Computed values

Compound & System & Method & Remark & Switching barrier [meV per 10-atom cell] \\
\hline
CuInP$_{2}$S$_{6}$-type CuGaP$_{2}$S$_{6}$ monolayer & uniform polarization reversal at fixed lattice & DFT (PBEsol) & not checked against measurements & 188.37 \\